Computed values

## (101) surface of α-cristobalite SiO₂ with 4.9 Q³ silanols per nm², reaction O-SiHCl2* + N2O → O-SiCl2(OH)* + N2 (oxidant's insertion; following O-H* + SiHCl3 → O-SiHCl2* + HCl; the grafted Si is bonded to one O of the surface), A_cell = 1.63 nm²
HSE06-D3(BJ)//r²SCAN+rVV10 with a CCSD(T) cluster correction results
remark: not checked against measurements
activation energy Ea measured from the adsorbed state: 2.10 eV
ETS relative to the separated reactants: 1.85 eV
activation barrier for the reverse reaction, starting from the adsorbed products: 6.40 eV
overall ΔE‡ including the desorption step (greatest rise from any state to any that follows it): 2.10 eV